formula; case; method; remark; result
chlorine-doped 2H-WS2 (P63/mmc) at a doping level of 3.7×10²⁰ atoms/cm³ (1% S-site substitution); layered bulk, q = 0 dopants in a periodic supercell, cell fixed at the host r2SCAN+rVV10 lattice, dopant site m, spin-orbit coupling not included; r2SCAN on r2SCAN+rVV10 geometries; "not checked against measurements; another form is close in energy, and other methods may prefer it; one dopant per cell can't show mixed charge states"; number of free carriers per dopant in the host's bands 0.00
4H-SiC:Tl (P63mc, [Tl] = 1.3×10²¹ cm⁻³, 2.78% of C sites); neutral dopants periodically arranged on hexagonal sites (4 Si neighbors, symmetry 3m), undoped lattice constants from r2SCAN, SOC omitted; HSE06 on r2SCAN geometries; "not checked against measurements; another form is close in energy, and other methods may prefer it; one dopant per cell can't show mixed charge states"; number of free carriers per dopant in the host's bands 0.00
heavily doped AlSb (F-43m) with 3.12% substitution of Sb by O ([O] = 5.4×10²⁰ cm⁻³); periodic charge-neutral dopants, lattice of the undoped crystal from vdW-corrected r2SCAN (rVV10), site point group 3m, no spin-orbit coupling; LAK on r2SCAN geometries; "not checked against measurements; one dopant per cell can't show mixed charge states"; number of free carriers per dopant in the host's bands 0.00
4H-SiC (P63mc) with Cd on 2.78% of the Si sites (1.3×10²¹ cm⁻³); periodic array of neutral dopants, site beside 4 C (hexagonal), at the undoped r2SCAN lattice, site symmetry 3m, no spin-orbit coupling; DFT-r2SCAN; "not checked against measurements; another form is close in energy, and other methods may prefer it; one dopant per cell can't show mixed charge states"; number of free carriers per dopant in the host's bands 0.00
β-Ga2O3 (C2/m) with P on 8.33% of the Ga sites (3.2×10²¹ cm⁻³); periodic array of neutral dopants, site beside 4 O, at the undoped r2SCAN lattice, site symmetry m, no spin-orbit coupling; LAK on r2SCAN geometries; "not checked against measurements; another form is close in energy, and other methods may prefer it; one dopant per cell can't show mixed charge states"; number of free carriers per dopant in the host's bands 0.00
InAlP2 in space group P-4m2 doped to 6.8×10²⁰ cm⁻³ with Ge on the P sublattice (3.12% of sites); ordered alloy, neutral dopants in a periodic supercell, undoped r2SCAN lattice parameters, without SOC; TASK on r2SCAN geometries; "not checked against measurements; one dopant per cell can't show mixed charge states"; number of free carriers per dopant in the host's bands 0.00
antimony-doped Ga2O3 in the α (R-3c) phase (Sb on 3.12% of Ga sites, 1.3×10²¹ Sb atoms per cm³); periodic charge-neutral doping, pristine r2SCAN lattice constants, SOC not included; TASK on r2SCAN geometries; "not checked against measurements; one dopant per cell can't show mixed charge states"; number of free carriers per dopant in the host's bands 0.00
heavily doped GaAs (F-43m) with 3.12% substitution of Ga by Hf ([Hf] = 6.9×10²⁰ cm⁻³); periodic charge-neutral doping, pristine r2SCAN lattice constants, SOC not included; LAK on r2SCAN geometries; "not checked against measurements; one dopant per cell can't show mixed charge states"; number of free carriers per dopant in the host's bands 0.00
MgZnO2 (Pmc21) with Sb on 12.5% of the Zn sites (2.6×10²¹ cm⁻³); ordered alloy, periodic array of neutral dopants, at the undoped r2SCAN lattice, site symmetry m, no spin-orbit coupling; HSE06 on r2SCAN geometries; "not checked against measurements; the host is distorted throughout the cell; another form is close in energy, and other methods may prefer it; one dopant per cell can't show mixed charge states"; number of free carriers per dopant in the host's bands 0.00
4H-SiC:S (P63mc, [S] = 1.3×10²¹ cm⁻³, 2.78% of Si sites); dopants neutral and periodically repeated, site with 4 C nearest neighbours (hexagonal), cell held at the undoped r2SCAN lattice, Wyckoff site symmetry m, SOC off; DFT-r2SCAN; "not checked against measurements; another form is close in energy, and other methods may prefer it; one dopant per cell can't show mixed charge states"; number of free carriers per dopant in the host's bands 0.00
aluminum-doped Ga2O3 in the α (R-3c) phase (Al on 3.12% of Ga sites, 1.3×10²¹ Al atoms per cm³); periodic charge-neutral doping, pristine r2SCAN lattice constants, SOC not included; HSE06 on r2SCAN geometries; not checked against measurements; "number of free carriers per dopant in the host's bands 0.00; calculated band gap of the undoped host 4.616 eV; calculated gap between the doped cell's filled and empty bands (at the sampled k-points) 4.641 eV"
GaAs (F-43m) with F on 3.12% of the As sites (6.9×10²⁰ cm⁻³); non-SOC calculation, ordered array of charge-neutral dopants, local symmetry C2v, undoped lattice constants from r2SCAN; DFT-r2SCAN; "not checked against measurements; one dopant per cell can't show mixed charge states"; number of free carriers per dopant in the host's bands 0.00